Simulation summary

r2SCAN with HSE06 band edges gives substitutional N on the S site in Ag2MgSnS4 [#82] (in the growth that favours it most) a formation energy with Fermi level at valence band top (charge +3) of 4.19 eV, a formation energy with Fermi level at valence band top (charge +2) of 3.87 eV, a formation energy with Fermi level at valence band top (charge +1) of 4.37 eV, a formation energy with Fermi level at valence band top (charge 0) of 3.63 eV and a formation energy with Fermi level at valence band top (charge -1) of 4.50 eV.
r2SCAN+U gives the (311) AlMoO4 surface [#65] (top layer O, then O and AlMo) a calculated gap at face of 1.26 eV.